At the HSE06 level, In on Hf's site next to Nb on Hf's site in monoclinic HfO2 in P21/c (in its lowest form at each charge) (remark: its two charges lie on unlike sites or axes; not checked against measurements) shows a transition level above valence band (0/-1) of 4.00 eV, a pressure coefficient of the transition level's height above the valence band (0/-1) of 17 meV/GPa and a pressure coefficient of the transition level's depth below the conduction band (0/-1) of -16 meV/GPa.
According to DD-r2SCAN, Zn_Cu–Zn_Cu in cuprite (Cu2O) (in its lowest form at each charge) (remark: the pair may not be bound; not checked against measurements) has a transition level above valence band (+2/+1) of 0.57 eV, a pressure coefficient of the transition level's height above the valence band (+2/+1) of 9 meV/GPa and a pressure coefficient of the transition level's depth below the conduction band (+2/+1) of 12 meV/GPa.
According to G0W0@r2SCAN + r2SCAN relaxation energies, W on Zn's site in Zn2SnO4 in P4122 (on the 4a site with 6 O neighbours at a mean 2.13 Å) (remark: a lower state may be missing; spin-orbit coupling matters here, and is left out; less sure for a partly filled d or f shell; an unsure finite-size correction; the host's gap may be too narrow; not converged with the cell's size; not checked against measurements) has a transition level above valence band (+4/+3) of 1.56 eV.
At the G0W0@r2SCAN + r2SCAN relaxation energies level, the H_i defect in zincblende ZnS in #216 (remark: the host's gap may be too narrow; a doubtful quasiparticle; not converged with the cell's size; not checked against measurements) shows a transition level above valence band (+1/-1) of 2.42 eV.
At the PBEsol on r2SCAN geometries level, interstitial Ir in amorphous AlN (mean over cells' lowest sites) (remark: not checked against measurements; a learned potential made the glass; charge or spin leaves the guest in some cells) shows a transition level above valence band (+2/+1) of 0.01 eV.
According to DD-r2SCAN, C_Si–Na_i in Si (net spin 1 μB at charge 0 and 0 μB at charge -1) (remark: one charge is never the lowest (negative U); the pair isn't bound at some charges) has a transition level above valence band (0/-1) of 0.77 eV and a transition level below conduction band (0/-1) of 0.38 eV.
At the DD-r2SCAN level, Si_Al–V_N in AlN (net spin 1 μB at charge +1 and 0 μB at charge 0) shows a transition level above valence band (+1/0) of 4.36 eV and a transition level below conduction band (+1/0) of 2.28 eV.
At the HISS level, the Fe_Hf defect in ZrHfO4 in #7 (net spin 6 μB at charge 0 and 5 μB at charge -1) (remark: the same atoms are lower as another defect; the spin is unsure; this method missed its lab check) shows a transition level above valence band (0/-1) of 1.41 eV and a transition level below conduction band (0/-1) of 5.08 eV.
According to DD-RSH-CAM, the Zr_Y defect in rhombohedral YOF (remark: less sure for a partly filled d or f shell; an unsure finite-size correction; the carriers may be the host's own; a charge may not be stable; the host's gap may be too wide; this method missed its lab check) has a transition level above valence band (-3/-5) of 8.09 eV and a transition level below conduction band (-3/-5) of 0.44 eV.
At the HISS level, C_Si–F_i in 4H-SiC in #186 (on the hexagonal site of Si, net spin 1 μB at charge 0 and 0 μB at charge -1, in a metastable form at charge -1) (remark: one charge is never the lowest (negative U); the pair isn't bound at some charges; this method missed its lab check) shows a transition level above valence band (0/-1) of 3.32 eV and a transition level below conduction band (0/-1) of 0.36 eV.
At the DD-RSH-CAM level, Sr on Al's site in GaAl3P4 in P-43m (an ordered alloy) (remark: this method missed its lab check) shows a transition level above valence band (+1/0) of 0.31 eV, a transition level below conduction band (+1/0) of 2.15 eV, a transition level above valence band (0/-1) of 0.80 eV and a transition level below conduction band (0/-1) of 1.66 eV.
According to HSEsol, Sb_Sn–Zn_Sn in cassiterite (SnO2) (in its lowest form at each charge) (remark: not checked against measurements) has a transition level above valence band (0/-1) of 0.86 eV, a pressure coefficient of the transition level's height above the valence band (0/-1) of -2 meV/GPa and a pressure coefficient of the transition level's depth below the conduction band (0/-1) of 55 meV/GPa.
At the r2SCAN level, Y_Al–O_i in sapphire (Al2O3) (in its lowest form at each charge) (remark: not checked against measurements) shows a transition level above valence band (+1/0) of 0.60 eV, a pressure coefficient of the transition level's height above the valence band (+1/0) of 7 meV/GPa and a pressure coefficient of the transition level's depth below the conduction band (+1/0) of 43 meV/GPa.
At the HSE06 level, C on Pb's site in rock-salt PbSe in Fm-3m (remark: a lower state may be missing; spin-orbit coupling matters here, and is left out; this method missed its lab check) shows a transition level above valence band (+2/+1) of 0.58 eV and a transition level below conduction band (+2/+1) of 0.14 eV.
According to DD-r2SCAN, the In_i defect in InP (net spin 0 μB at charge +3 and 1 μB at charge +2) has a transition level above valence band (+3/+2) of 0.64 eV and a transition level below conduction band (+3/+2) of 0.84 eV.
At the DD-RSH-CAM level, the Co_Ga defect in CuAu-ordered AlGaAs2 in #115 (an ordered alloy) (remark: may be too deep; less sure for a partly filled d or f shell; this method missed its lab check) shows a transition level above valence band (0/-1) of 0.23 eV and a transition level below conduction band (0/-1) of 1.78 eV.
At the dielectric-dependent range-separated hybrid r2SCAN level, H interstitial inside the layer of free-standing monolayer 1T-PtS2 (remark: the same atoms are lower as another defect; such values missed their lab check) shows a transition level above valence band (+1/0) of 0.71 eV, a transition level below conduction band (+1/0) of 2.45 eV, a transition level relative to the vacuum level (+1/0) of -6.56 eV, a transition level above valence band (0/-1) of 1.95 eV, a transition level below conduction band (0/-1) of 1.21 eV and a transition level relative to the vacuum level (0/-1) of -5.32 eV.
According to DD-RSH-CAM, Pb on Al's site in Al7BN8 in Cm (an ordered alloy, on the 4b site with 4 N neighbours at a mean 1.90 Å) (remark: spin-orbit coupling matters here, and is left out; the carriers may be the host's own; a charge may not be stable; this method missed its lab check) has a transition level above valence band (-1/-3) of 5.47 eV and a transition level below conduction band (-1/-3) of 0.43 eV.
At the r2SCAN level, the La_Ca defect in CaF2 in #225 (net spin 0 μB at charge +1 and 1 μB at charge 0) (remark: this method missed its lab check) shows a transition level above valence band (+1/0) of 7.37 eV and a transition level below conduction band (+1/0) of 0.66 eV.
According to r2SCAN with HSE06 band edges + a hydrogenic model with r2SCAN's band mass, the K_i defect in ZnMgO2 in #26 (an ordered alloy) (remark: a lower state may be missing; the host's gap may be too narrow) has a transition level above valence band (+1/0) of 3.78 eV and a transition level below conduction band (+1/0) of 0.08 eV.
At the HISS level, N_Ge–Sn_Ge in Ge (net spin 0 μB at charge +1 and 1 μB at charge 0) (remark: this method missed its lab check) shows a transition level above valence band (+1/0) of 0.59 eV and a transition level below conduction band (+1/0) of 0.48 eV.
According to DD-r2SCAN, the Ti_Y defect in C-type Y2O3 (on the Y site with 6 O neighbours at a mean 2.28 Å, net spin 1 μB at charge +2 and 0 μB at charge +1, in a metastable form at charge +1) (remark: the host itself traps this carrier about as well) has a transition level above valence band (+2/+1) of 1.12 eV and a transition level below conduction band (+2/+1) of 5.69 eV.
At the HSE06 level, Ru on Bi's site in BiSbTe3 in P2/m (an ordered alloy) (remark: an unsure finite-size correction; spin-orbit coupling matters here, and is left out; less sure for a partly filled d or f shell; this method missed its lab check) shows a transition level above valence band (0/-1) of 0.03 eV and a transition level below conduction band (0/-1) of 0.60 eV.
At the DD-r2SCAN level, Be on Ga's site next to a vacancy of As in zinc-blende GaAs in F-43m (net spin 0 μB at charge +2 and 1 μB at charge +1) (remark: one charge is never the lowest (negative U)) shows a transition level above valence band (+2/+1) of 0.47 eV and a transition level below conduction band (+2/+1) of 0.88 eV.
According to HSE06 on r2SCAN geometries, an additional Y atom in F-doped silica glass (SiOF) with 7% F (mean over cells' lowest sites) (remark: not checked against measurements; the glass is a bond-switching model; charge or spin leaves the guest in some cells) has a transition level above valence band (+1/0) of 6.08 eV.
At the HSE06 on r2SCAN geometries level, Rh interstitial in hydrogenated amorphous silicon (a-Si:H, 10 at.% H) (mean over cells' lowest sites) (remark: not checked against measurements; a learned potential made the glass; a charge between them is left out, as it didn't stay on the guest) shows a transition level above valence band (+1/-1) of 0.75 eV.
According to G0W0@r2SCAN + r2SCAN+rVV10 relaxation energies, the Ge_Te defect in CdMg3Te4 in #215 (an ordered alloy) (remark: spin-orbit coupling matters here, and is left out; the host's gap may be too narrow; not converged with the cell's size; not checked against measurements) has a transition level above valence band (-1/-2) of 2.67 eV.
At the HSE06 + a hydrogenic model with r2SCAN's band mass level, the Cl_Se defect in ZnMgSe2 in #115 (an ordered alloy) (remark: the host's gap may be too narrow; this method missed its lab check) shows a transition level above valence band (+1/0) of 2.90 eV and a transition level below conduction band (+1/0) of 0.04 eV.
According to DD-r2SCAN, the V_O defect in MgO (net spin 0 μB at charge +2 and 1 μB at charge +1) has a transition level above valence band (+2/+1) of 3.62 eV and a transition level below conduction band (+2/+1) of 5.00 eV.
According to HISS, Mg on Zn's site next to a vacancy of In in InGaZnO4 in P2/m (with its cations ordered, on the In site with 6 O neighbours at a mean 2.19 Å, net spin 1 μB at charge -2 and 0 μB at charge -3) (remark: the same atoms are lower as another defect; the pair isn't bound at some charges; this method missed its lab check) has a transition level above valence band (-2/-3) of 2.13 eV and a transition level below conduction band (-2/-3) of 1.91 eV.
According to HISS, Ti_Ga–V_O in β-Ga2O3 in #12 (on the Ga site with 6 O neighbours at a mean 2.00 Å and the O site with 4 Ga neighbours at a mean 2.01 Å, net spin 0 μB at charge +3 and 1 μB at charge +2) (remark: one charge is never the lowest (negative U); the pair isn't bound at some charges; this method missed its lab check) has a transition level above valence band (+3/+2) of 3.10 eV and a transition level below conduction band (+3/+2) of 2.29 eV.
At the HISS level, Mg on Si's site next to interstitial Li in α-quartz SiO2 in P3221 (net spin 1 μB at charge 0 and 0 μB at charge -1) (remark: this method missed its lab check) shows a transition level above valence band (0/-1) of 2.70 eV and a transition level below conduction band (0/-1) of 6.28 eV.